r²SCAN on HSE06 geometries run on ferroelectric orthorhombic hafnium(IV) oxide, Ta_Hf–Al_Hf pair, charge +1, spin 1/2, about C1 symmetry, nucleus: O with 1 Al at 1.96 Å and 2 Hf at 2.04 to 2.17 Å, 2.4 Å from the atom with the most spin (remark: the electron may be partly the host's own) finished: ¹⁷O C_Q = -2.11 MHz, spin-up minus spin-down electron count in the atom's Voronoi cell = 0.184 electrons